Q: What does r²SCAN+D3(BJ) give for CuSn₂O₃ (Pmmn, #59)?
A: The atomic volume is 14.1 Å³ per atom.

Task: estimate the r2SCAN result for Ga₂AlCu₄BS₈ (C2, #5).
Answer: atomic volume 17.3 Å³ per atom

Q: What does rev-vdW-DF2 give for AsNO₂F₆ (C2/m, #12) (under 1 GPa pressure)?
A: The atomic volume is 12.0 Å³ per atom.

Q: What does r2SCAN give for NpAl3 (Pm-3m) (remark: not the ground state)?
A: The atomic volume is 19.1 Å³ per atom.